DFT-r2SCAN run on tetragonal La3MgIn12 in P4/mmm, no. 123 (remark: metallic, and in good metals electrons carry most of the heat) finished: bulk over shear modulus = 1.99, longitudinal sound speed = 3.48 km/s, transverse sound speed = 1.91 km/s, mean sound speed = 2.13 km/s, Debye temperature = 213 K, minimum lattice thermal conductivity = 0.46 W/(m K)
GW (G0W0 from r²SCAN) run on MgAlO(PO4) in P21/c finished: calculated band gap = 8.83 eV
r²SCAN+rVV10 run on monoclinic UOIBr2 in C2/m, no. 12 finished: mean electron effective mass = 21.00 m_e
r²SCAN+rVV10 run on tetragonal Cs2CaBr4 in I4/mmm, no. 139 finished: electron mass (in the ab plane) = 0.38 m_e, electron mass (along c) = 0.42 m_e
DFT-r2SCAN run on Ti2CrGe2 in P4/mbm finished: unscreened plasma energy of free electrons = 2.81 eV, least unscreened plasma energy over polarisations = 2.49 eV, lowest plasmon = 18.60 eV, sunlight absorbed by an opaque piece = 48 %, daylight through a 10 nm film = 20 %, width of hyperbolic range = 0.00 eV
DFT-r2SCAN run on orthorhombic Sr2Zn3Sn in Fmmm, no. 69 finished: plasma frequency = 2.90 eV, rms Fermi velocity = 4.10 ×10⁵ m/s, resistivity times mean free path = 26.3 ×10⁻¹⁶ Ω m², lowest plasma frequency = 2.13 eV, highest plasma frequency = 3.28 eV, resistivity times mean free path along best axis = 20.5 ×10⁻¹⁶ Ω m²
r²SCAN shifted to the HSE06 gap run on orthorhombic Sm2ZrS5 in Pnma, no. 62 finished: refractive index at 589 nm (along a) = 3.03, refractive index at 589 nm (along b) = 3.15, refractive index at 589 nm (along c) = 3.02
r²SCAN+rVV10 run on monoclinic Sn2SF2 in C2/m, no. 12 finished: elastic constant (C46) = 1.6 GPa